(112)-oriented NbMnCo2 surface [Imm2, orthorhombic]
functional: r2SCAN
E_surf: 2.29 J/m2

(111)-oriented Ti4Ta5W4Al3 surface [Fm-3m, cubic]
functional: PBEsol
E_surf: 2.72 J/m2

Bi2Si2O7 [C2/m], (110) surface
functional: r2SCAN
E_surf: 0.63 J/m2

Fe2VAl [Fm-3m], (100) surface, no spin
functional: r2SCAN
remark: may be polar
E_surf: 3.86 J/m2

(001)-oriented KCu3O4 surface [P4/mmm, tetragonal]
functional: r2SCAN
remark: may be polar
E_surf: 0.45 J/m2

(0001)-oriented Pb2Sc7N6 surface [P-6m2, hexagonal]
functional: r2SCAN+rVV10
E_surf: 0.53 J/m2

(001)-oriented CaSn(PO4)2 surface [C2/m, monoclinic]
functional: r2SCAN
E_surf: 0.87 J/m2

TiPt5Si [I4/mmm], (001) surface
functional: r2SCAN
E_surf: 1.69 J/m2

(10-10)-oriented wurtzite LiBr surface
functional: r2SCAN+rVV10
E_surf: 0.27 J/m2

(211)-oriented Mn7Fe5Ge6 surface [Amm2, orthorhombic]
functional: r2SCAN
E_surf: 1.44 J/m2

(001)-oriented Mg2Ti3O2N3 surface [I4/mmm, tetragonal]
functional: r2SCAN
E_surf: 1.05 J/m2

MgZnAlO2(BO3) [P2/m, monoclinic], (010) slab
functional: r2SCAN
E_surf: 1.25 J/m2

(110)-oriented CaSnSe2 surface [P4/mmm, tetragonal]
functional: r2SCAN+rVV10
E_surf: 0.46 J/m2

(110)-oriented MgZn2Cl6 surface [I212121, orthorhombic]
functional: r2SCAN+rVV10
remark: perhaps lowered by a distortion
E_surf: 0.37 J/m2

(010)-oriented Ti3VC3N surface [Pmmm, orthorhombic]
functional: r2SCAN
E_surf: 1.58 J/m2

(10-10)-oriented Ta3SiC2 surface [P63/mmc, hexagonal]
functional: r2SCAN
E_surf: 1.74 J/m2